We ran the study of a defect (r2SCAN, against HSE06's band edges) on Ni on Cu's site in CuNbO3 (C2/m) and found that its defect's formation energy in mid-gap, under the growth that favours it is 1.68 eV.

When chromium incorporated on the gallium sublattice (CrGa) in gallium aluminum phosphide Ga3AlP4 (I-42m) is calculated with the study of a defect (r2SCAN, against HSE06's band edges), the defect's formation energy in mid-gap, under the growth that favours it is 1.51 eV.